Computed values

monoclinic PtPd6Au2 intermetallic [C2/m] by DFT (PBEsol) (remark: without LO-TO splitting) => top optical phonon 205 cm⁻¹
rhombohedral Cl1 H2 La1 [R-3m], sheet, 2L by TASK => theoretical band gap 3.37 eV
tetragonal V3W5 intermetallic [P4/mmm], (110) slab, 8.7 Å slab by MACE-MPA-0 (machine-learned potential) => surface energy 3.07 J/m²
CuWS4 [C2/c] by DFT-LDA (remark: doubtful: it includes the strain energy of another functional's geometry) => energy of formation -0.38 eV per atom
hexagonal lanthanum zinc silicide (LaZnSi) [P63/mmc] by HSE06 hybrid DFT => density of states within about 0.4 eV of the Fermi level 0.457 states/eV per atom
tetragonal zirconium niobium nitride (ZrNbN) [P4/nmm] by DFT (PBEsol) => elastic constant C33 399.0 GPa, elastic constant C44 96.57 GPa, Poisson's ratio (Hill average) 0.295, longitudinal speed of sound in a polycrystal 6.722 km/s, transverse speed of sound in a polycrystal 3.623 km/s, elastic Debye temperature 498.1 K
monoclinic Bi1 Cd1 Cl1 S2 [C2/m], neutral vacancy on the bismuth sublattice, 30 atoms/cell by r2SCAN+D3(BJ) => net spin moment of the cell 3 μB, largest spin moment on one atom 0.798 μB
orthorhombic Cu1 P1 Se1 [Pnma], zinc atom occupying a copper lattice site, site fraction 1/8 by r2SCAN meta-GGA => lattice constant a 11.50 Å, lattice constant b 3.855 Å, lattice constant c 5.307 Å, mean distance from the doped site to its 4 nearest neighbours 2.433 Å, change in volume per atom 1.360 %
Hf4 S4 Se6 Zr1, antimony atom occupying a selenium lattice site (site 4 of 6) in a sheet, x_Sb = 16.7% by vdW-DF-cx (remark: doubtful) => net spin moment of the cell 0.236 μB, largest spin moment on one atom 0.061 μB
rhombohedral radium tin fluoride (RaSnF6) [R-3], (11-20) slab, 3.8 Å slab by HISS+SOC => electron affinity 2.58 eV
hexagonal Sr4Pd5Zn3 intermetallic [P-6m2], neutral vacancy on the zinc sublattice (site 1 of 2), 36 atoms/cell by HSE06 hybrid DFT => density of states within about 0.4 eV of the Fermi level 0.313 states/eV per atom
tetragonal BaAg2Bi2 intermetallic [P4/nmm] by HSE12s => density of states within about 0.2 eV of the Fermi level 0.284 states/eV per atom
tetragonal calcium magnesium oxide (Ca3MgO4) [P4/mmm], sulfur atom occupying an oxygen lattice site (next to 6 Ca), site fraction 1/16 by DFT-LDA => theoretical widest gap near the Fermi level 3.329 eV, theoretical gap between filled and empty levels 3.329 eV
tetragonal barium magnesium aluminum germanide (Ba2MgAl3Ge4) [P-4m2], neutral vacancy on the germanium sublattice (site 2 of 3), 30-site supercell, all Δμ = 0 relative to the elemental phases by BLYP (remark: doubtful: it includes the strain energy of another functional's geometry) => defect formation energy 0.19 eV
monoclinic titanium vanadium tungsten silicide (TiV2WSi2) [Pm] by r2SCAN meta-GGA => volume 13.9 Å³ per atom
ScIn2S4 [Imma] by rev-vdW-DF2 => density of states within about 0.4 eV of the Fermi level 0.412 states/eV per atom
Ta2NbW3Al2 [C2] by r2SCAN meta-GGA => mean distance from Ta to its 14 nearest neighbours 2.951 Å, mean distance from Nb to its 14 nearest neighbours 2.953 Å
orthorhombic lithium sulfate [Cmcm], neutral vacancy on the sulfur sublattice, 42-site supercell, all Δμ = 0 relative to the elemental phases by r2SCAN+rVV10 (remark: doubtful: it includes the strain energy of another functional's geometry) => defect formation energy 9.54 eV
monoclinic Ge4 Mo2 Si2 Ti1 [C2] by r2SCAN-L (remark: doubtful: it includes the strain energy of another functional's geometry) => energy of formation -0.17 eV per atom
tetragonal Mg5Ni intermetallic [P4/mmm], (110) slab, 8.8 Å slab by HISS => theoretical band gap 0.00 eV
tetragonal Fe3Pt2Ni intermetallic [P4/mmm], (101) slab, 10.3 Å slab by HISS => theoretical band gap 0.00 eV
stannite-type CZTS, silicon atom occupying a tin lattice site, site fraction 1/4 by r2SCAN meta-GGA => lattice constant a 5.359 Å, lattice constant c 10.77 Å, mean distance from the doped site to its 4 nearest neighbours 2.174 Å, change in volume per atom -2.462 %
monoclinic francium sodium bromide (Fr2Na3Br5) [C2/m], (010) slab, 4.7 Å slab by HSE12 => ionization potential 6.48 eV
monoclinic Cl2 O2 Pb2 Zn1 [C2/m], sheet, 1L nanosheet by HSE06 hybrid DFT => theoretical smallest direct gap 4.434 eV
Rh4Al [I4/m], (110) surface, 12.6 Å film by HSE06 hybrid DFT => theoretical band gap 0.00 eV
tetragonal MoRh2Zn intermetallic [P4/mmm], (110) slab, 3.9 Å slab by HSE06 hybrid DFT => theoretical band gap 0.00 eV
orthorhombic MoNi3 intermetallic [Pmmn], (001) slab, 4.4 Å slab by HSE06 hybrid DFT => density of states within about 0.2 eV of the Fermi level 0.373 states/eV per atom
(001) monoclinic Br1 Li1 O2 Po1 surface [P21/m], 21.5 Å slab by r2SCAN+D3(BJ)-ATM => electron affinity 3.89 eV
gamma-gallium selenide, vanadium atom occupying a selenium lattice site (site 2 of 2), site fraction 1/14 by SevenNet-l3i5 (machine-learned potential) (remark: doubtful: it includes the strain energy of another functional's geometry) => substitution energy 3.77 eV
Mg2ZnCdS3Se [Amm2] by MACE-MPA-0 (machine-learned potential) => volume 24.1 Å³ per atom
TiGeO4 [C2/m], (100) surface, 4.7 Å film by HSE06 hybrid DFT => theoretical smallest direct gap 3.794 eV
RhPt4 [I4/m], (110) surface, 4.4 Å film by DFT-LDA (remark: doubtful: it includes the strain energy of another functional's geometry) => surface energy 2.95 J/m²